Simulation summary

Cd7S2Se5 (space group R-3m); DFT (PBEsol); heat of formation: -0.54 eV/atom